1. monoclinic ZrO2, gallium incorporated on the zirconium sublattice adjacent to niobium incorporated on the zirconium sublattice (GaZr–NbZr), charge +1, spin 1/2, about C1 symmetry, nucleus: O with 3 Zr at 2.04 to 2.18 Å, 2.94 Å from the atom with the most spin: PBEsol on HSE06 geometries (remark: a lower, rearranged state exists) ¹⁷O Fermi contact term -2.40 MHz, ¹⁷O anisotropic hfi parameter (A∥ − a)/2 -6.71 MHz, ¹⁷O quadrupolar coupling constant C_Q -0.99 MHz, ∫(ρ↑ − ρ↓) dV over the atom's Voronoi cell 0.042 electrons
2. beta-Ga2O3 [C2/m], Si on Ga's site next to Zn on Ga's site, charge +1, spin 1/2, on the Ga site with 4 O at a mean 1.84 Å and the Ga site with 4 O at a mean 1.84 Å, about C1 symmetry, nucleus: O with 2 Ga at 1.91 to 2.03 Å and 1 Zn at 2.02 Å, with the most spin: DD-PBE0 on HSE06 geometries ¹⁷O Fermi contact term -70.8 MHz, ¹⁷O anisotropic hfi parameter (A∥ − a)/2 -115 MHz, ¹⁷O quadrupolar coupling constant C_Q -10.1 MHz, ∫(ρ↑ − ρ↓) dV over the atom's Voronoi cell 0.738 electrons
3. α-Al2O3, fluorine incorporated on the oxygen sublattice adjacent to magnesium incorporated on the aluminum sublattice (FO–MgAl), charge -1, spin 1/2, about C1 symmetry, nucleus: O with 4 Al at 1.82 to 2.04 Å, 2.04 Å from the atom with the most spin: r²SCAN on HSE06 geometries (remark: this charge is never the stable one; in a test radical the isotropic part was over 25% off the all-electron value) ¹⁷O Fermi contact term -167 MHz, ¹⁷O anisotropic hfi parameter (A∥ − a)/2 -9.92 MHz
4. hafnon (HfSiO4), boron incorporated on the silicon sublattice adjacent to titanium incorporated on the hafnium sublattice (BSi–TiHf), charge 0, spin 1/2, about Cs symmetry, nucleus: O with 1 Ti at 2.03 Å, 1 B at 2.27 Å and 1 Hf at 2.31 Å, with the most spin: DFT-HSE06 (remark: a lower, rearranged state exists) ¹⁷O Fermi contact term -43.1 MHz, ¹⁷O anisotropic hfi parameter (A∥ − a)/2 -133 MHz, ¹⁷O quadrupolar coupling constant C_Q -15.1 MHz, asymmetry parameter η 0.35, ∫(ρ↑ − ρ↓) dV over the atom's Voronoi cell 0.939 electrons, s contribution to the site's PAW-sphere spin magnetisation 0.012 electrons
5. cubic MgO [Fm-3m, #225], nitrogen incorporated on the oxygen sublattice adjacent to titanium incorporated on the magnesium sublattice (NO–TiMg), charge 0, spin 1/2, about C4v symmetry, nucleus: O with 5 Mg at 2.09 to 2.14 Å and 1 Ti at 2.13 Å, 2.13 Å from the atom with the most spin, mean of 4 alike: DD-PBE0 on HSE06 geometries ¹⁷O Fermi contact term 0.81 MHz, ¹⁷O anisotropic hfi parameter (A∥ − a)/2 -3.58 MHz, ¹⁷O quadrupolar coupling constant C_Q -0.61 MHz, ∫(ρ↑ − ρ↓) dV over the atom's Voronoi cell 0.027 electrons
6. zircon (ZrSiO4), oxygen divacancy (VO–VO), charge -1, spin 1/2, about C2 symmetry, nucleus: O with 1 Si at 1.64 Å and 2 Zr at 2.12 to 2.23 Å, 2.23 Å from the atom with the most spin, mean of 2 alike: r²SCAN on HSE06 geometries (remark: this charge is never the stable one; in a test radical the isotropic part was over 25% off the all-electron value) ¹⁷O Fermi contact term -1.64 MHz, ¹⁷O anisotropic hfi parameter (A∥ − a)/2 -1.72 MHz
7. monoclinic HfO2 [P21/c, #14], lanthanum incorporated on the hafnium sublattice adjacent to tantalum incorporated on the hafnium sublattice (LaHf–TaHf), charge -1, spin 1/2, about C1 symmetry, nucleus: O with 1 Ta at 2.04 Å and 2 Hf at 2.08 to 2.13 Å, 2.04 Å from the atom with the most spin: DD-PBE0 on HSE06 geometries ¹⁷O Fermi contact term 3.63 MHz, ¹⁷O anisotropic hfi parameter (A∥ − a)/2 -3.41 MHz, ∫(ρ↑ − ρ↓) dV over the atom's Voronoi cell 0.036 electrons
8. hexagonal La2O3 [P-3m1, #164], nickel incorporated on the lanthanum sublattice (NiLa), charge +1, spin 2, about Cs symmetry, nucleus: O with 5 La at 2.67 to 2.81 Å and 4 O at 2.96 to 3.03 Å, 3.34 Å from the atom with the most spin: DFT-HSE06 (remark: a lower, rearranged state exists) ¹⁷O Fermi contact term -10.2 MHz, ¹⁷O anisotropic hfi parameter (A∥ − a)/2 -31.6 MHz, ¹⁷O quadrupolar coupling constant C_Q -15.8 MHz, asymmetry parameter η 0.01, ∫(ρ↑ − ρ↓) dV over the atom's Voronoi cell 0.878 electrons, s contribution to the site's PAW-sphere spin magnetisation 0.012 electrons
9. cubic Y2O3, aluminum incorporated on the yttrium sublattice (AlY), charge +2, spin 1, on the Y site with 6 O at a mean 2.28 Å, about C2 symmetry, nucleus: O with 4 Y at 2.22 to 2.38 Å, 2.74 Å from the atom with the most spin, mean of 2 alike: r²SCAN on HSE06 geometries (remark: in a test radical the isotropic part was over 25% off the all-electron value) ¹⁷O Fermi contact term -9.74 MHz, ¹⁷O anisotropic hfi parameter (A∥ − a)/2 -8.58 MHz
10. ordered Hf0.5Zr0.5O2 [Pc, #7], fluorine incorporated on the oxygen sublattice adjacent to gallium incorporated on the hafnium sublattice (FO–GaHf), polar orthorhombic phase, Hf and Zr in alternate (001) planes, charge -1, spin 1/2, on the O site with 2 Hf and 1 Zr at a mean 2.11 Å, about C1 symmetry, nucleus: O with 2 Zr at 2.07 to 2.14 Å and 1 Hf at 2.10 Å, 2.77 Å from the atom with the most spin: r²SCAN on HSE06 geometries (remark: this charge is never the stable one; in a test radical the isotropic part was over 25% off the all-electron value) ¹⁷O Fermi contact term -43.6 MHz, ¹⁷O anisotropic hfi parameter (A∥ − a)/2 -3.88 MHz
11. rutile SnO2 [P42/mnm, #136], niobium incorporated on the tin sublattice adjacent to a tin vacancy (NbSn–VSn), charge -2, spin 1/2, about C1 symmetry, nucleus: O with 2 Sn at 2.06 to 2.10 Å, with the most spin: DD-PBE0 on HSE06 geometries ¹⁷O Fermi contact term -49.7 MHz, ¹⁷O anisotropic hfi parameter (A∥ − a)/2 -133 MHz, ¹⁷O quadrupolar coupling constant C_Q -14.2 MHz, ∫(ρ↑ − ρ↓) dV over the atom's Voronoi cell 0.910 electrons
12. alpha-quartz SiO2 [P3221, #154], lead incorporated on the silicon sublattice (PbSi), charge -1, spin 1/2, about C1 symmetry, nucleus: O with 2 Si at 1.59 to 1.60 Å, 4.52 Å from the atom with the most spin: r²SCAN on HSE06 geometries (remark: in a test radical the isotropic part was over 25% off the all-electron value) ¹⁷O Fermi contact term -10.1 MHz, ¹⁷O anisotropic hfi parameter (A∥ − a)/2 -1.77 MHz